Crystal; Space group; System; Theory; Lattice parameter along the a axis [Å]; Unit cell dimension b [Å]; Lattice parameter c [Å]; Density [g/cm3]; Mean distance to the closest neighbouring atom [Å]; Shortest Li–X distance (X in the first shell) [Å]
Li2TeO3 (lithium tellurite); C2/c; -3.6% (001) biaxial strain; PBE+D3(BJ); 4.821; 9.199; 13.45; 4.237; 1.874; 1.869